Simulation summary

Formula; Space group; System; Method; Remark; Result
Mn2MgO3; #71; -; PBEsol+DMFT; not the ground state; "highest long-lived on-site d-electron moment in the paramagnetic (PM) phase 4.842 μ_B; largest instantaneous d-shell magnetic moment 4.858 μ_B"
Pd4NbHf; #47; cell parameters taken from TaNbPd4; optB88-vdW; -; D(E) averaged from about 0.2 eV below to about 0.2 eV above EF 0.619 states/eV per atom
NiTiTa2; #99; -; r2SCAN; -; volume per atom 15.8 A^3/atom
InBiCa2S5; #36; -; HSE06; -; volume per atom 23.6 A^3/atom
Rh3IrYCa; #160; -; r2SCAN; -; heat of formation -0.66 eV/atom
PbCuAgSiTe4; #82; -; r2SCAN; -; mh* (harmonic average over directions) 0.364 mₑ
In2Al3P3Sb2; R3m; -; HSE06; -; theoretical electronic band gap 0.46 eV
TaRhNiAu; I-4m2; -; r2SCAN; -; heat of formation -0.32 eV/atom
CdMn3Te4; #215; -; PET-OMat-S (machine-learned potential); not the ground state; "modulus of rigidity (Hill average) 12.31 GPa; VRH Young's modulus 33.23 GPa; largest normal-mode wavenumber at the simulation cell's Brillouin-zone center 182.7 1/cm; CdTe–MnTe mixing energy (F-43m endmembers as reference) -16.59 meV per atom; ν (Hill average) 0.350; polycrystalline longitudinal sound velocity 3.294 km/s"
CuAu-type copper gallium sulfide; -; -; PET-OMAD-S (machine-learned potential); -; heat of formation -0.61 eV/atom
1T-silicon ditelluride; -; +2% [11-20] uniaxial strain, lateral dimensions fixed; HSE06+D3(BJ); -; lowest q = 0 optical phonon frequency ν_opt (minus sign if imaginary) 85.88 1/cm
ScGa4AlN6; P3m1; -; PBEsol; -; "lowest q = 0 optical phonon frequency ν_opt (minus sign if imaginary) 54.97 1/cm; relative permittivity εr (electronic contribution, averaged over directions) 6.020; direction-averaged n(0) 2.454; birefringence (ne − no) -0.029"
AlRuMo2; #99; -; r2SCAN+D3(BJ)-ATM; -; theoretical electronic band gap 0.00 eV
InAl4N2As3; R3m; -; SOGGA11; -; volume per atom 18.5 A^3/atom
ZnPtBa; #194; uniaxial strain ε = +1% along [11-20]; HSE06; -; "D(E) averaged from about 0.2 eV below to about 0.2 eV above EF 0.359 states/eV per atom; E(ε) − E(0) 0.504 meV per atom; axial stress under uniaxial loading (tensile positive) 0.634 GPa"
SrBaICl3; #160; -; PET-OMat-S (machine-learned potential); -; volume per atom 36.6 A^3/atom